DFT results

perovskite polymorph of CdSnO₃, space group Pnma, zero stress, pseudocubic axes with a ≤ b ≤ c
functional: PBEsol on r²SCAN+rVV10 geometries
remark: this method missed its lab check
optical permittivity along a: 5.24
optical permittivity along b: 5.24
optical permittivity along c: 5.21

α-cristobalite SiO2(101) with 2.4 OSiMe3 and 2.4 OH per nm², etch step (*O)Si(CH3)3 + H2O(g) → (*O)Si(CH3)2(OH) + CH4(g) (H2O replacing CH3), 1.63 nm² cell
functional: ωB97M-V//r²SCAN+rVV10 with a CCSD(T) cluster correction
remark: not checked against measurements
adsorption energy before reaction (negative if bound): -0.76 eV
reaction energy (from the separated reactants to the separated products): -1.59 eV
reaction energy (from the separated reactants to the adsorbed products, before desorption): -1.56 eV